{"formula": "Sc2PtAl", "sg": "P4/mmm", "xc": "r²SCAN", "cell volume per atom [Å³ per atom]": 18}
{"formula": "In2HfGeTe6", "sg": "P3", "xc": "r2SCAN+rVV10", "cell volume per atom [Å³ per atom]": 32}